{"formula": "wurtzite CdS", "sg": "P63mc", "case": "substitutional lead on the cadmium site (Pb_Cd)", "xc": "hybrid DFT (HSE06)", "remark": "a further charge may be stable", "q_max (stable charge states) [e]": 2, "lowest value of q among the stable charge states [e]": 0.00}
{"formula": "monoclinic ZrO2", "case": "substitutional chlorine on the oxygen site neighboring fluorine in an interstitial position (Cl_O–F_i), charge -1, spin 1/2, on the O site with 3 Zr at a mean 2.09 Å, about C1 symmetry, nucleus: Zr with 7 O at 2.06 to 2.28 Å, 3.16 Å from the atom with the most spin", "xc": "hybrid DFT (HSE06)", "Voronoi spin population of the atom [electrons]": 0.134, "l = 0 projected spin population in the atom's PAW sphere [electrons]": 0.009, "p-projected spin magnetization within the atom's PAW sphere [electrons]": 0.001, "atomic d spin population ρ_d (PAW sphere) [electrons]": 0.094, "f-projected spin magnetization within the atom's PAW sphere [electrons]": 0.001}
{"formula": "the reactant complex of the gas-phase protolysis Nb(NH2)2F3 + NH3 → Nb(NH2)3F2 + HF", "case": "singlet", "xc": "ωB97X-D3(BJ)", "r(H–F) for the bond made in the reaction [angstrom]": 2.46, "Mayer bond index of the H-F bond that the reaction creates": 0.00}
{"formula": "diamond cubic Si", "case": "substitutional bismuth atom neighboring a substitutional selenium atom (Bi_Si–Se_Si), charge 0, spin 1/2, about C3v symmetry, nucleus: Si with 4 Si at 2.34 to 2.36 Å, 5.79 Å from the atom with the most spin, mean of 3 alike", "xc": "hybrid DFT (HSE06)", "remark": "probably depends on the cell's size; the isotropic part lacks core polarization", "A_iso(²⁹Si) [MHz]": -19.2, "²⁹Si dipolar hyperfine coupling T (A∥ = a_iso + 2T) [MHz]": -0.45}
{"formula": "TaF5* → TaF4* + F* step on Si-terminated TaSi2(10-12) at a N(CH3)2 precoverage of 3.9 nm⁻²", "case": "surface cell area 1.53 nm²", "xc": "harmonic transition-state theory on optB88-vdW//rev-vdW-DF2", "remark": "the same calculation in rev-vdW-DF2 missed its lab check on clean surfaces' barriers; the layer rearranges into a higher form than its reference, and a lower one may exist; may be too fast, as any rise to the separated fragments isn't counted", "log10(k_f/s⁻¹) at 200 °C": -1.8, "log10(k_f/s⁻¹) at 300 °C": 0.3, "log10(k_f/s⁻¹) at 400 °C": 1.8, "log10(reaction probability per collision from the gas) at 300 °C, site blocking by the layer ignored": -12.1}
{"formula": "monoclinic HfO2(010) between Mo(110) electrodes", "case": "Mo atom (bonded to 2 O at 2.16 to 2.27 Å and 9 Mo at 2.66 to 3.24 Å; bonded to the added O; in the electrode's outer plane) at interstitial O (1.5 Å outside the electrode's outer plane) in a stack", "xc": "LAK ΔSCF on r2SCAN geometries", "remark": "atoms' shifts narrowly missed their lab check; one small model of the interface", "Mo 3d binding energy shift with respect to the same atom without the defect [eV]": 0.21}
{"formula": "an O vacancy near the interface of ZrO2/SiO2 on Si(001)", "case": "1.8 Å into the amorphous ZrO2 from interface 3, the second interface of SiO2 with ZrO2, at a site bonded to 3 Zr, Fermi level at the VBM of Si, against O2 molecules", "xc": "HISS", "remark": "one site in one model; not checked against measurements", "defect formation energy in charge state +1 [eV]": 5.43, "defect formation energy in charge state 0 [eV]": 6.88}
{"formula": "interstitial O atom in the vicinity of the a-HfO2/a-Al2O3 interface", "case": "1.9 Å deep in a-Al2O3 from interface 1, coordination 1 Al + 2 Hf (q = +2), 2 Al + 1 Hf (q = -2)", "xc": "hybrid DFT (HSE06)", "remark": "one site in one model; the glass itself may hold the carrier; the defect moves or rebonds away from this site; not converged with the cell's size; its depth differs with its charge; this method missed its lab check", "defect level (+2/0) above E_V of a-HfO2 [eV]": 0.75, "depth of the (+2/0) defect level below the conduction band edge of amorphous HfO2 [eV]": 4.80, "defect level (+2/0) above E_V of a-Al2O3 [eV]": 0.83, "depth of the (+2/0) defect level below the conduction band edge of amorphous Al2O3 [eV]": 4.60}
{"formula": "zircon-type HfSiO4", "case": "substitutional manganese on the hafnium site (Mn_Hf), Q = +2, S = 5/2, point group ~Cs", "xc": "hybrid DFT (HSE06)", "integrated spin density summed over all Hf sites [electrons]": -0.01, "integrated spin density summed over all Mn sites [electrons]": 3.03, "integrated spin density summed over all O sites [electrons]": 1.99, "integrated spin density summed over all Si sites [electrons]": -0.01}
{"formula": "interstitial O near the interfaces of the Si(110)/SiO2/HfO2 stack", "case": "0.7 Å into the amorphous SiO2 from interface 1, the upper (110) face of Si against SiO2, bonded to 2 Si at charge 0, bonded to 2 Si at charge -2, Fermi level at the VBM of Si, against O2 molecules", "xc": "HISS", "remark": "one site in one model; the defect moves or rebonds away from this site; not checked against measurements", "defect formation energy in charge state 0 [eV]": -4.30}
{"formula": "Zr(NMe2)4 adsorbed on hydroxylated β-Ga2O3(010), with 5.8 terminal OH and 5.8 bridging OH per nm²", "case": "coverage 0.73 per nm², reacted: ZrC8H26N4 (with H2 from the surface, on O)", "xc": "ωB97M-V//r2SCAN+rVV10", "remark": "not checked against measurements; other products may be lower", "reactive adsorption energy relative to the gas-phase molecule (negative = exothermic) [eV]": -3.56}
{"formula": "3C-SiC", "sg": "F-43m", "case": "substitutional sulfur on the silicon site neighboring a silicon vacancy (S_Si–V_Si), in the most stable geometry along its diffusion pathway", "xc": "DFT (PBEsol)", "remark": "not checked against measurements", "Ω_rel at q = 0 [Å3]": -2.9}
{"formula": "pristine Ni(111)", "case": "ordered monolayer of the amine C10H6F17N (R-NH2 → RNH2*, R = 1H,1H,2H,2H-perfluorodecyl), 2.4 × 10¹⁴ molecules/cm², 1 per cell", "xc": "rev-vdW-DF2", "remark": "this kind of calculation missed its lab check; such tilts were far too large", "tilt angle of the tails relative to the surface normal [deg]": 56}
{"formula": "wurtzite ZnO, clean (10-10) surface", "case": "ordered monolayer of the thiol C6H6S (R-SH → RS* + H*, R = phenyl, H* on a surface anion)", "xc": "BEEF-vdW on rev-vdW-DF2 geometries", "remark": "this kind of calculation missed its lab check", "optimal packing density among 2.39, 2.98 and 3.98 (lowest energy per molecule) [molecules/nm²]": 2.98}
{"formula": "Ru", "sg": "Fm-3m", "case": "tensile loading in the [210] direction, uniaxial stress state", "xc": "DFT (r2SCAN)", "remark": "past the first instability in r2SCAN", "dilatation at 20% applied strain in tension [%]": 8.0}
{"formula": "a-In–Ga–Zn–O with cation ratio In:Ga:Zn = 2:1:2", "case": "O atom (neighbours Ga at 1.87 Å (which has 5 O), Zn at 1.88 Å (4 O), Zn at 1.90 Å (5 O); 3.7 Å from the defect) at an O vacancy holding one H (charge +1; as H on metal; the missing O was bonded to 1 In and 3 Zn; nearest metals Zn at 1.9 Å, Zn at 2.3 Å, Zn at 2.5 Å, In at 2.8 Å and Zn at 3.8 Å)", "xc": "LAK on r2SCAN geometries", "remark": "such values missed their lab check; a learned potential made the glass", "oxygen-17 quadrupolar coupling C_Q [MHz]": 4.01, "EFG asymmetry parameter η": 0.40}
{"formula": "GaN (P63mc) with In on 1.39% of the Ga sites (6.1×10²⁰ cm⁻³)", "case": "periodic array of neutral dopants, at the undoped r2SCAN lattice, no spin-orbit coupling", "xc": "LAK on r2SCAN geometries", "remark": "not checked against measurements", "conduction band velocity normalized to the undoped band's at the level one electron per dopant would reach (corrected for the dopant array's band folding)": 0.99, "retained spectral weight (unfolded conduction band, at the level for 1 electron/dopant) [%]": 99, "In character of the conduction band at the Fermi level corresponding to one electron per dopant [%]": 1.7, "conduction-band character from the original atom on the dopant site before substitution, at the one-electron-per-dopant Fermi level [%]": 0.5}
{"formula": "Ir(acac)3 adsorbed on Ir(211) precovered with 5.5 CH3 per nm²", "case": "1.82 nm² cell, acac: acetylacetonate", "xc": "rev-vdW-DF2", "remark": "this method missed its lab check on clean surfaces", "E_ads (negative if bound) [eV]": -1.04, "ΔΔE_ads vs. clean surface (positive = weaker binding) [eV]": 2.18}
{"formula": "TiZrPb2O6", "sg": "R3m", "case": "substitutional bismuth on the titanium site (Bi_Ti), atoms exchanged with reservoirs of the pure elements", "xc": "hybrid DFT (HSE06)", "remark": "a hybrid suits this metal reservoir poorly; not checked against measurements", "E_form (E_F at midgap) [eV]": 7.82, "stable charge state q at midgap E_F [e]": -1, "defect formation energy ΔH_D,q (q = +1, E_F = E_V) [eV]": 6.24, "defect formation energy ΔH_D,q (q = -1, E_F = E_V) [eV]": 9.78}
{"formula": "2H-AlN", "case": "substitutional hafnium on the aluminum site neighboring substitutional hafnium on the aluminum site (Hf_Al–Hf_Al), charge -1, spin 1/2, about Cs symmetry, nucleus: Al with 4 N at 1.83 to 1.91 Å, 3.01 Å from the atom with the most spin", "xc": "PBEsol on HSE06 geometries", "quadrupole coupling constant C_Q(²⁷Al) [MHz]": -2.64, "Voronoi spin population of the atom [electrons]": 0.036}
{"formula": "arsenic vacancy near the interface between HfO2 and Ga-terminated GaAs(001)", "case": "IF 1, upper cation-terminated (001) GaAs face against HfO2, depth 4.7 Å in GaAs, NN: 4 Ga", "xc": "HISS", "remark": "one site in one model; the same calculation in HSE06 missed its lab check", "thermodynamic charge transition level ε(+3/+1) referenced to the GaAs valence band maximum [eV]": 0.05}
{"formula": "c-BN", "case": "hydrogen in an interstitial position neighboring hydrogen in an interstitial position (H_i–H_i), charge 0, C3v symmetry, atom: the defect's H nearest to N, with 1 N and 1 B as neighbours", "xc": "DFT (r2SCAN)", "largest wavenumber from the one-atom partial Hessian (rest of the lattice frozen) [1/cm]": 3723, "Einstein wavenumber along the intermediate principal axis (all other atoms fixed) [1/cm]": 791, "ν̃_E (softest axis, all other atoms fixed) [1/cm]": 759}
{"formula": "InP", "sg": "P63mc", "case": "cleavage on the (10-10) plane, wurtzite structure, cut between atomic planes 2.41 Å apart, with In and P outermost on both sides", "xc": "DFT (r2SCAN)", "traction at a rigid opening displacement of 0.15 Å [GPa]": 7.62, "traction at a rigid opening displacement of 0.3 Å [GPa]": 11.7, "traction at a rigid opening displacement of 0.45 Å [GPa]": 13.4, "traction at a rigid opening displacement of 0.6 Å [GPa]": 13.8, "traction at a rigid opening displacement of 0.8 Å [GPa]": 12.9, "traction at a rigid opening displacement of 1.05 Å [GPa]": 10.7}
{"formula": "Ge(100)-(2×1), with one Cl on each dimer atom", "case": "one impact of a neutral 25 eV Ar atom, incident along the normal, aimed at a point 0.1 Å from the highest atom, which is Cl, on a line that passes 0.10 Å from Cl 2.0 Å above the top and 0.69 Å from Ge at the top, slab at 0 K, at the moment of the greatest force on the projectile", "xc": "r2SCAN molecular dynamics", "remark": "one trajectory, not a mean", "F_net on the projectile [eV/Å]": 36.8, "projectile–Cl nearest-neighbor distance [angstrom]": 1.57, "height of the topmost host atom minus that of the projectile [angstrom]": -3.30, "kinetic energy carried by the projectile [eV]": 4.03}